Computed values

Ga2Ge2O7 (space group P21/c)
functional: HSE
calculated VBM–CBM gap: 4.6 eV

Ti2STe3 (space group Pm), sheet, 2 layers
functional: rVV10
calculated VBM–CBM gap: 0.0 eV